Computed values

Crystal	Space group	System	Method	Remark	Surface energy per unit area [J/m2]
CaIrB(100)	C2/m, monoclinic	3.5 Å film	DFT (PBEsol)	-	1.78
Hf6MoAl(100)	I4/mmm, tetragonal	6.8 Å film	HSEsol	doubtful: it includes the strain energy of another functional's geometry	2.00
LiBeN(001)	P2_1/c, monoclinic	4.7 Å film	r2SCAN meta-GGA	-	2.62
CdZn2Te3(010)	Imm2, orthorhombic	13.2 Å film	DFT (PBEsol)	-	0.32
Ta2VRu5(100)	Pbam, orthorhombic	10.7 Å film	DFT (PBEsol)	-	3.23
In2Ga2BAs5	Cm	(010) surface, 7.9 Å film	r2SCAN meta-GGA	-	0.51
URh2Ge2(100)	P4/nmm, tetragonal	6.2 Å film	r2SCAN meta-GGA	not the ground state; doubtful: it includes the strain energy of another functional's geometry	1.57
ScFe4P2(001)	P4_2/mnm, tetragonal	8.8 Å film	MACE-MPA-0 (machine-learned potential)	-	2.02